Simulation summary

Within r2SCAN+U, ErFeO3 (space group Pnma) (at 600 K) is found to have a median mean free path (MFP) of heat-conducting phonons of 19 nm, a median group velocity vg of the heat carriers of 2.9 km/s and a median heat-carrier lifetime of 5.3 ps.
Within r2SCAN+U, K2Zn4Mn2Si4O15 (space group Imm2) is found to have a ΔE_hull of 10 meV atom⁻¹ and a theoretical density of 3.60 g/cm³.
InHfTaO6 (space group P-31c) (at 300 K) was studied in r2SCAN meta-GGA, where its a-axis lattice thermal conductivity of a single 100 nm grain equals 5.0 W/m-K, its grain-interior phonon thermal conductivity parallel to b at 100 nm grain size equals 5.0 W/m-K and its lattice thermal conductivity along the c axis within a single 100 nm grain equals 3.9 W/m-K.
BaZn(CO3)F2 (space group P63/m) was studied in r2SCAN meta-GGA, where its one-dimensional r.m.s. amplitude of vibration of barium atoms at 298 K equals 0.095 angstrom, its one-dimensional r.m.s. amplitude of vibration of zinc atoms at 298 K equals 0.090 angstrom, its one-dimensional r.m.s. amplitude of vibration of carbon atoms at 298 K equals 0.084 angstrom, its one-dimensional r.m.s. amplitude of vibration of oxygen atoms at 298 K equals 0.101 angstrom and its one-dimensional r.m.s. amplitude of vibration of fluorine atoms at 298 K equals 0.120 angstrom.
the Y-Pt-Al compound Y6Pt13Al4 (space group Im-3m) was studied in r2SCAN meta-GGA (remark: without LO-TO splitting), where its highest optical phonon frequency at Γ equals 362 cm⁻¹.
Conduction-band electrons in α-BaTi(PO4)2 was studied in r2SCAN + SOC, where its maximum power factor divided by relaxation time at 300 K equals 17 ×10¹⁰ W/(m K² s), its maximum power factor divided by relaxation time at 600 K equals 20 ×10¹⁰ W/(m K² s) and its maximum power factor divided by relaxation time at 900 K equals 20 ×10¹⁰ W/(m K² s).
CaPtGe2 (space group Immm) was studied in HSE06 + SOC, where its intrinsic S at T = 300 K (DOS scattering model) equals -5 uV/K, its intrinsic S at T = 600 K (DOS scattering model) equals -9 uV/K and its intrinsic S at T = 900 K (DOS scattering model) equals -10 uV/K.
Within r2SCAN meta-GGA, Ba2Ho(BO3)2Cl (space group P21/m) (at 300 K) is found to have a median mean free path (MFP) of heat-conducting phonons of 16 nm, a median group velocity vg of the heat carriers of 2.2 km/s and a median heat-carrier lifetime of 6.0 ps.
MnO(SeO4) (space group C2/c) (at 600 K) was studied in r2SCAN+U, where its 50% quantile of the κL-weighted phonon frequency distribution equals 81 cm⁻¹ and its 90% quantile of the κL-weighted phonon frequency distribution equals 453 cm⁻¹.
C5H11CoNO7S (space group P21) was studied in r2SCAN+rVV10 and HSE06 (remark: signs depend on the cell's orientation), where its piezoelectric coefficient e34 equals 0.05 C/m² and its piezoelectric coefficient e36 equals -0.04 C/m².
the Ru-Ga compound RuGa3 (space group P42/mnm) (at 600 K) was studied in r2SCAN meta-GGA, where its cubic-to-harmonic force ratio in percent at classical thermal displacements equals 20, its four-phonon scattering as a percentage of all scattering of heat-carrying phonons equals 12 and its tunnelling contribution as a percentage of thermal conductivity equals 11.
Within r2SCAN+U, ZnNiGeO4 (space group P4122) (at 600 K) is found to have a median mean free path (MFP) of heat-conducting phonons of 70 nm, a median group velocity vg of the heat carriers of 3.7 km/s and a median heat-carrier lifetime of 15 ps.
clinopyroxene CaNiGe2O6 was studied in r2SCAN+U, where its F_vib(50 K) equals 71 meV atom⁻¹, its F_vib(100 K) equals 70 meV atom⁻¹, its F_vib(200 K) equals 62 meV atom⁻¹, its F_vib(298 K) equals 46 meV atom⁻¹, its F_vib(600 K) equals -36 meV atom⁻¹ and its F_vib(1000 K) equals -200 meV atom⁻¹.
MoTeSe (space group R3m) was studied in r2SCAN+rVV10 and r2SCAN, where its maximum TSM electromechanical coupling k² equals 3.4 %, its maximum effective transverse piezoelectric stress constant of a clamped thin film equals 0.75 C/m² and its highest piezoelectric harvester figure of merit equals 3.3 GPa.
BaTa2O6 (barium metatantalate) (space group Pbam) was studied in r2SCAN meta-GGA, where its root-mean-square displacement of barium atoms along a at 298 K equals 0.090 angstrom, its RMS atomic displacement (Ba, b axis, 298 K) equals 0.147 angstrom, its √⟨u_c²⟩ of Ba at 298 K equals 0.070 angstrom, its root-mean-square displacement of tantalum atoms along a at 298 K equals 0.059 angstrom, its RMS atomic displacement (Ta, b axis, 298 K) equals 0.060 angstrom and its √⟨u_c²⟩ of Ta at 298 K equals 0.058 angstrom.
SmRhSn (space group P-62m) was studied in r2SCAN meta-GGA, where its ħω_p equals 3.3 eV, its root-mean-square Fermi velocity equals 0.31 ×10⁶ m/s, its total DOS at the Fermi level (both spins) equals 0.93 per eV per atom, its EPC constant λ equals 0.85, its transport EPC parameter equals 0.88 and its median phonon energy weighted by α_tr²F(ω)/ω equals 12 meV.